First-principles data

formula  space group  method  theoretical Eg [eV]
orthorhombic Ir2PdHgO6  #65  HSE06  0.00